{"formula": "ScPtAl", "sg": "Pnma", "xc": "r²SCAN", "theoretical density [g/cm^3]": 8.46, "energy above the convex hull of competing phases [meV per atom]": -94, "cohesive energy [eV per atom]": 5.67, "Fermi-level density of states [per eV per atom]": 0.44}